Calculated properties

- PtRuGeSi (space group Pm), on the lattice of PtNiGeSi: GGA-PBEsol electronic density of states near the Fermi level (within about 0.2 eV) 0.568 states/eV per atom
- TaNbSb2 (space group C2): PET-OMat-S+D3(BJ) (machine-learned potential) Voigt–Reuss–Hill shear modulus 65.76 GPa, Hill-averaged Young's modulus 171.0 GPa, Poisson's ratio νH in the Hill approximation 0.300, vL (polycrystal) 4.723 km s⁻¹, isotropic aggregate VS 2.523 km s⁻¹, θD from elastic constants 305.1 K
- SnTa3CGe3 (space group Cm): GGA-PBE formation energy 0.0 eV atom⁻¹
- wurtzite MgTe (space group P6_3mc): GGA-PBEsol c33 56.34 GPa, c44 9.79 GPa, Poisson's ratio νH in the Hill approximation 0.362, vL (polycrystal) 3.684 km s⁻¹, isotropic aggregate VS 1.713 km s⁻¹, θD from elastic constants 178.5 K
- GeSi3 (space group P3m1): CHGNet 0.3.0 (machine-learned potential) lowest optical-branch frequency at the BZ center (negative for an imaginary mode) 93.99 cm-1
- NiCuAl2 (space group P4mm): PET-OMat-S (machine-learned potential) formation energy -0.3 eV atom⁻¹
- fluorite HfH2 (space group Fm-3m): PW91 (remark: doubtful: the cell is unstable against strain in DFT) c11 88.42 GPa, c12 177.2 GPa, c44 -47.39 GPa
- Hf2ZrS2Se4 (space group Cm), at 2 GPa: PBE0@PBE calculated band-gap energy 1.8 eV